With DFT (PBEsol), we obtain for Ru substituting for Si (site 1 of 2) in kyanite (Al2SiO5) (P-1) (1 in 4) a substitutional energy of 8.56 eV. With DFT-LDA, we obtain for a S-on-P substitution (S_P) (site 4 of 6) in triclinic In₆AlP₆As (P1) (substituted fraction x = 1/12) (remark: doubtful: it includes the strain energy of another functional's geometry) a substitutional energy of -0.05 eV. Calculations on Cu substituting for Cd (site 2 of 2) in Ba2Cd2As3 (C2/m) (1 in 12) with AM05 (remark: doubtful: it includes the strain energy of another functional's geometry) yield a substitutional energy of 0.74 eV. Calculations on a P-on-Te substitution (P_Te) (site 1 of 2) in tetragonal In₄BiTe₃ (I4/mmm) (substituted fraction x = 1/12) with r2SCAN+SOC (remark: doubtful: it includes the strain energy of another functional's geometry) yield a substitutional energy of 0.85 eV. Calculations on a Re-on-Hf substitution (Re_Hf) in scheelite-type hafnium germanate (substituted fraction x = 1/10) with r2SCAN+rVV10 yield a substitutional energy of 9.52 eV. Calculations on a Lu-on-Ta substitution (Lu_Ta) in monoclinic tantalum tetratelluride (TaTe₄) (C2/c) (substituted fraction x = 1/6) with r2SCAN+rVV10 (remark: doubtful: it includes the strain energy of another functional's geometry) yield a substitutional energy of -2.26 eV. Calculations on a Sc-on-Y substitution (Sc_Y) in monoclinic LaY₂Ni₄Zn₂ (C2/m) (substituted fraction x = 1/8) with mBEEF (remark: doubtful: it includes the strain energy of another functional's geometry) yield a substitutional energy of 0.00 eV. Calculations on an Al-on-Si substitution (Al_Si) in orthorhombic K₂SiAs₂ (Ibam) (substituted fraction x = 1/10) with PET-MAD-S 1.6 (machine-learned potential) yield a substitutional energy of -0.57 eV. Calculations on a Zn-on-Ag substitution (Zn_Ag) in hexagonal Au₃Ag₂In₃ (P6₃/mcm) (substituted fraction x = 1/8) with r2SCAN meta-GGA yield a substitutional energy of 0.04 eV. With SOGGA, we obtain for a P-on-As substitution (P_As) in tetragonal Hf₂Ni₉As (P4/mmm) (substituted fraction x = 1/4) (remark: doubtful: it includes the strain energy of another functional's geometry) a substitutional energy of -0.42 eV. Calculations on a Zr-on-Sc substitution (Zr_Sc) (4-fold site) in orthorhombic Sc₅Si₂Sb (Fmmm) (substituted fraction x = 1/20) with r2SCAN meta-GGA yield a substitutional energy of 0.00 eV. With TPSS, we obtain for Br substituting for Te in TaSiTe (P4/nmm) (1 in 8) (remark: doubtful: it includes the strain energy of another functional's geometry) a substitutional energy of 0.40 eV. With vdW-DF-cx, we obtain for an Ag-on-Pt substitution (Ag_Pt) in hexagonal Pt₂B (P6₃/mmc) (substituted fraction x = 1/16) (remark: doubtful: it includes the strain energy of another functional's geometry) a substitutional energy of 0.61 eV. With r2SCAN meta-GGA, we obtain for a Na-on-Sr substitution (Na_Sr) in rhombohedral RaSrBr₄ (R-3m) (substituted fraction x = 1/4) a substitutional energy of 4.77 eV. Calculations on a La-on-Sr substitution (La_Sr) in tetragonal Sr₃Ni₄Sb₄ (I-42m) (substituted fraction x = 1/9) with HSE06 hybrid DFT (remark: doubtful: it includes the strain energy of another functional's geometry) yield a substitutional energy of -0.49 eV. Calculations on Sb substituting for Au in CrMn2AuN (P2) (1 in 6) with DFT (PBEsol) (remark: doubtful) yield a substitutional energy of 0.29 eV. Calculations on Au substituting for Mg in Mg2ZrO4 (I41/amd) (1 in 8) with PET-OMat-S (machine-learned potential) yield a substitutional energy of 7.13 eV. Calculations on a Co-on-Ni substitution (Co_Ni) in orthorhombic MgNiSn₂ (Cmmm) (substituted fraction x = 1/9) with r2SCAN meta-GGA yield a substitutional energy of 0.60 eV. Calculations on Zn substituting for Al (site 1 of 7) in MoAl4 (Cm) (1 in 24) with r2SCAN+SOC (remark: doubtful: it includes the strain energy of another functional's geometry) yield a substitutional energy of 0.98 eV. With r2SCAN+rVV10, we obtain for Al substituting for Mn in MnTe2 (P-3m1) (1 in 9) a substitutional energy of 0.43 eV. With PET-OMat-S (machine-learned potential), we obtain for a Zn-on-Pd substitution (Zn_Pd) in tetragonal SrPdAgGe₂ (I-4m2) (substituted fraction x = 1/5) a substitutional energy of 0.53 eV. With OFR2, we obtain for a Bi-on-Sn substitution (Bi_Sn) in hexagonal Zr₅BSn₃ (P6₃/mcm) (substituted fraction x = 1/12) (remark: doubtful: it includes the strain energy of another functional's geometry) a substitutional energy of 0.30 eV. Calculations on Ga substituting for Ge (site 4 of 5) in SnGe5SeTe5 (P1) (1 in 10) with r2SCAN meta-GGA (remark: doubtful: it includes the strain energy of another functional's geometry) yield a substitutional energy of -0.25 eV. Calculations on Cd substituting for In (site 4 of 4) in Ca2LaIn9 (P4/mmm) (1 in 18) with r2SCAN meta-GGA yield a substitutional energy of 0.22 eV. With N12, we obtain for a Ga-on-Zn substitution (Ga_Zn) (site 3 of 3) in monoclinic Sr₅Zn₆ (C2/m) (substituted fraction x = 1/18) (remark: doubtful: it includes the strain energy of another functional's geometry) a substitutional energy of -0.45 eV. With vdW-DF2, we obtain for a Sb-on-Se substitution (Sb_Se) (site 1 of 2) in monoclinic Ag₂Ga₂Se₃Te (C2) (substituted fraction x = 1/12) a substitutional energy of 1.28 eV. With SCAN+rVV10, we obtain for a Ge-on-N substitution (Ge_N) in orthorhombic PNF₂ (Cmc2₁) (substituted fraction x = 1/8) (remark: doubtful: it includes the strain energy of another functional's geometry) a substitutional energy of 4.06 eV. With r2SCAN meta-GGA, we obtain for an Al-on-Si substitution (Al_Si) in tetragonal La₂Ru₂GeSi (P4mm) (substituted fraction x = 1/4) a substitutional energy of 0.94 eV. Calculations on a Cd-on-Al substitution (Cd_Al) (site 2 of 4) in triclinic GaAl₄BP₆ (P1) (substituted fraction x = 1/8) with r2SCAN+D3(BJ) (remark: doubtful: it includes the strain energy of another functional's geometry) yield a substitutional energy of 2.07 eV. With DFT (PBEsol), we obtain for Ga substituting for Al (next to 6 Al, 2 Pt and 6 Ru) in Ru3PtAl4 (Pmmm) (1 in 16) a substitutional energy of 0.71 eV. With rMS-RPBEl, we obtain for As substituting for Se in a sheet of Th2S2SeH2 (1 in 4) (remark: doubtful: it includes the strain energy of another functional's geometry) a substitutional energy of 2.45 eV. With DFT-LDA, we obtain for Se substituting for O (site 2 of 3) in BaWO4 (P21/m) (1 in 16) (remark: doubtful: it includes the strain energy of another functional's geometry) a substitutional energy of 3.81 eV.